First-principles data

Crystal; Space group; Case; Method; Result
Cd3MgSb8; C222; temperature: 600, bands: hse06, carriers: holes, doping: 19; r²SCAN's bands fitted to HSE06's (with spin-orbit coupling); E_CBM − E_VBM of the bands used (HSE06+SOC) 0.62 eV
Sb2Se3; P21/m; -; r²SCAN+rVV10; "shear elastic modulus 16 GPa; Young's modulus of elasticity 40 GPa"